Computed values

AM05 predicts that Ba₃Al₂GeSi (space group C2/c) (remark: doubtful: it includes the strain energy of another functional's geometry) has a formation energy per atom of -0.4 eV per atom. PET-MAD-S 1.6 (machine-learned potential) predicts that Mg₂PSb₃ (space group Cmc2₁) has a formation energy per atom of -0.1 eV per atom. DFT-r2SCAN gives Ga₆IrTeSe (space group P6̄2c) a formation energy per atom of -0.1 eV per atom. DFT-PBEsol predicts that Cu3SbTe4 (space group Pmm2) (Amm2 order) has a formation energy per atom of 0.0 eV per atom. MACE-MPA-0+D3(BJ) (machine-learned potential) gives Ga₂AsPO₆ (space group R3m) a formation energy per atom of -1.7 eV per atom. optB86b-vdW gives SrPd2Si2 (space group P4/nmm) (remark: doubtful: it includes the strain energy of another functional's geometry) a formation energy per atom of -0.7 eV per atom. DFT-r2SCAN gives CdPb₃S₃Se (space group Pmmm) a formation energy per atom of -0.6 eV per atom. rev-vdW-DF2 predicts that Ca₂PbCl₆ (space group P3̄1m) has a formation energy per atom of -2.1 eV per atom. DFT (LDA) predicts that TaMo₂N₃ (space group R32) (remark: doubtful: it includes the strain energy of another functional's geometry) has a formation energy per atom of -1.0 eV per atom. PET-OMat-S (machine-learned potential) gives Ba₅Se₄Te (space group I4/m) a formation energy per atom of -2.0 eV per atom. DFT-PBEsol predicts that Pb₃CdSSe₃ (space group Cm) has a formation energy per atom of -0.5 eV per atom. DFT-r2SCAN predicts that FeCoPd₄Cu₁₀ (space group C2/m) has a formation energy per atom of 0.1 eV per atom.